Computed values

[r2SCAN] orthorhombic MgCuIn2 (#63): imaginary part of the dielectric constant due to interband transitions at 0.5 eV = 35, imaginary part of the dielectric constant due to interband transitions at 0.75 eV = 46, imaginary part of the dielectric constant due to interband transitions at 1 eV = 52, imaginary part of the dielectric constant due to interband transitions at 1.25 eV = 43, imaginary part of the dielectric constant due to interband transitions at 1.5 eV = 47, imaginary part of the dielectric constant due to interband transitions at 2 eV = 32
[r2SCAN] rhombohedral Cr3RhS6 (#148): single-crystal elastic constant C15 = -2.6 GPa
[r2SCAN] trigonal CaPaWO6 (#163): hole effective mass in the ab plane = 7.4 m₀
[r2SCAN] BaAl2Ge2O8 (C2/c): single-crystal elastic constant C44 = 25.3 GPa, single-crystal elastic constant C55 = 38.1 GPa, single-crystal elastic constant C66 = 21.1 GPa, single-crystal elastic constant C15 = 12.4 GPa, single-crystal elastic constant C25 = -13.8 GPa, single-crystal elastic constant C35 = 1.2 GPa
[r2SCAN+rVV10] FrNa5P2 (Immm): volume = 31.0 Å³ per atom
[r2SCAN] triclinic YFeSn2 (#2): d ln M/d ln V = 0.34, bulk modulus = 58.6 GPa
[r2SCAN+rVV10] monoclinic SnSbSe2 (#11): electronic density of states N(EF) with SO coupling = 0.18 per eV per atom
[r2SCAN+rVV10] Cs3Ag2CdCl9 (P-3m1): number of 5p electrons per cesium atom in filled states = 6.0, centre of gravity of the occupied Cs 5p states with respect to the Fermi energy = -6.62 eV, number of 4d electrons per silver atom in filled states = 9.5, centre of gravity of the occupied Ag 4d states with respect to the Fermi energy = -3.44 eV, number of 4d electrons per cadmium atom in filled states = 10, centre of gravity of the occupied Cd 4d states with respect to the Fermi energy = -7.61 eV
[r2SCAN] monoclinic Y2ZnAl2 (#12): average QTAIM atomic volume of Y = 18.0 Å^3, average QTAIM atomic volume of Zn = 25.4 Å^3, average QTAIM atomic volume of Al = 25.0 Å^3
[r2SCAN] monoclinic cobalt monogermanide (#12): plasma frequency ωp = 2.53 eV, √⟨v_F²⟩ = 2.10 ×10⁵ m/s, resistivity–mean free path product (ρλ) = 21.2 ×10⁻¹⁶ Ω m², minimum unscreened plasma frequency = 1.69 eV, max. plasma freq. = 2.89 eV, figure of merit ρλ along the optimal transport axis = 15.9 ×10⁻¹⁶ Ω m²
[r2SCAN] monoclinic Dy2Rh3Si5 (#15): single-crystal elastic constant C11 = 247 GPa, single-crystal elastic constant C12 = 143 GPa, single-crystal elastic constant C13 = 104 GPa, single-crystal elastic constant C22 = 252 GPa, single-crystal elastic constant C23 = 107 GPa, single-crystal elastic constant C33 = 238 GPa
[r2SCAN] tetragonal LaAl4 (#139): imaginary part of the dielectric constant due to interband transitions at 0.5 eV = 44, imaginary part of the dielectric constant due to interband transitions at 0.75 eV = 50, imaginary part of the dielectric constant due to interband transitions at 1 eV = 51, imaginary part of the dielectric constant due to interband transitions at 1.25 eV = 37, imaginary part of the dielectric constant due to interband transitions at 1.5 eV = 30, imaginary part of the dielectric constant due to interband transitions at 2 eV = 25